Calculated properties

4H-SiC in P63mc, Ca on Si's site, 4H polytype, charge -1, spin 1/2, on the quasi-cubic site of Si, about Cs symmetry, nucleus: C with 4 Si at 1.87 to 1.90 Å, 2.73 Å from the atom with the most spin, mean of 2 alike | DFT-HSE06 | isotropic ¹³C hyperfine coupling constant: 16.5 MHz | dipolar ¹³C hyperfine coupling constant T (A∥ = a_iso + 2T): 6.35 MHz | integrated spin magnetization in the atom's Voronoi volume: 0.055 electrons | s-projected spin magnetization within the atom's PAW sphere: 0.004 electrons | spin-up minus spin-down p occupation in the atom's PAW sphere: 0.033 electrons